gas-phase reaction TiPh(NMe2)3 → Ti(NMe2)3 + Ph; a collision-limit estimate on PBE0-D3(BJ) (remark: not checked against measurements); log10 of an upper bound on the high-pressure rate constant in s⁻¹ (200 °C) -14.6; log10 of an upper bound on the high-pressure rate constant in s⁻¹ (300 °C) -8.7; log10 of an upper bound on the high-pressure rate constant in s⁻¹ (400 °C) -4.5
gas-phase reaction Pb(NEtMe)2 → Pb(NEtMe) + NEtMe; a collision-limit estimate on PBE0-D3(BJ) (remark: not checked against measurements); log10 of an upper bound on the high-pressure rate constant in s⁻¹ (200 °C) 0.4; log10 of an upper bound on the high-pressure rate constant in s⁻¹ (300 °C) 3.8; log10 of an upper bound on the high-pressure rate constant in s⁻¹ (400 °C) 6.2